trigonal Zn$_{8}$S$_{5}$Te$_{3}$ (space group No. 156) by LDA (remark: doubtful: the gap is so narrow that the bands may be crossed or inverted) -> calculated smallest direct gap 0.039 eV
tetragonal WCoCuAl (space group No. 99) by PBEsol -> v$_{t}$ (polycrystal) 2.893 km s⁻¹, elastic Debye temperature θ$_{D}$ 414.7 K
trigonal Y$_{2}$InAlN$_{4}$ (space group No. 156) by WC -> calculated E$_{gap}$ 1.1 eV
calcium titanate-type MgAl$_{2}$O$_{4}$, -0.5% axial strain in the [001] direction by GW (G₀W₀@r²SCAN) -> calculated smallest direct gap 8.353 eV
cubic FrCsPb$_{2}$F$_{6}$ (space group No. 225), ε$_{biax}$ = -0.8% in the (111) plane by B3LYP -> V/N 24 Å^3/atom
monoclinic Ag$_{2}$LuGaSe$_{2}$Te$_{2}$ (space group No. 5) by HSE06 -> enthalpy of formation -0.7 eV atom⁻¹
Ba3O2Se (space group P-3m1) by MACE-MPA-0 (machine-learned potential) -> bulk elastic modulus 49 GPa
alpha-GeS, -0.8% axial strain in the [001] direction by LDA (remark: doubtful: it relaxed to a cell whose proportions differ from the given one's by over 8%) -> lowest ω$_{opt}$(Γ) (< 0 if imaginary) 53.51 cm-1
tetragonal BeCN$_{2}$ (space group No. 119), +2% [001] uniaxial strain, lateral dimensions fixed by r²SCAN (remark: without LO-TO splitting) -> maximum zone-center phonon frequency (no LO-TO splitting) 2151 cm-1
tetragonal InAl$_{2}$P$_{3}$ (space group No. 119), +3% axial strain in the [001] direction by GLLB-SC -> calculated smallest direct gap 2.948 eV
NiCu4 (space group I4/m) by PBEsol -> enthalpy of formation 0.0 eV atom⁻¹
BaCu2O2 (space group I41/amd) by TM -> calculated E$_{gap}$ 1.3 eV
cubic Au$_{2}$Al (space group No. 225) by HISS -> V/N 18 Å^3/atom
monoclinic Fe$_{2}$Sb$_{2}$O$_{7}$ (space group No. 12) by PET-OMat-S (machine-learned potential) (remark: not the ground state; doubtful: it relaxed to a cell whose proportions differ from the given one's by over 8%) -> lowest ω$_{opt}$(Γ) (< 0 if imaginary) 34.87 cm-1
tetragonal BaCuGaSn$_{2}$ (space group No. 107), lattice fixed to that of BaPtGaSn$_{2}$ by r²SCAN -> ab-plane electron-phonon resistivity at 300 K 13.78 uOhm cm, phonon-limited resistivity along the c axis at 300 K 33.77 uOhm cm, electron-phonon interaction constant lambda 0.399, electron mean free path λ (300 K) 10.03 nm
NbAuLi (space group Cmme), at 9 GPa by SG4 -> V/N 15 Å^3/atom